Al3Zn3Ag2 in R32 by GGA-PBEsol -> volume 16 Å³ per atom
Mg3CdF8 in Cmmm by LDA -> volume 12 Å³ per atom
Pb2HfBaO6 in P4mm by r²SCAN -> volume 15 Å³ per atom
MoGeO4 in P-42_1m by MACE-MPA-0 (machine-learned potential) -> volume 11 Å³ per atom
Ag2TlFeS4 in I-4 by PET-OMat-S (machine-learned potential) -> volume 24 Å³ per atom
Zn2HgCdS4 in Ama2 by PET-OMAD-S (machine-learned potential) -> volume 22 Å³ per atom
TiNiCu2 in P21/m, -0.5% biaxial strain in the (001) plane by HSE -> volume 13 Å³ per atom
NiCu7 in I4/mmm by SG4 -> volume 11 Å³ per atom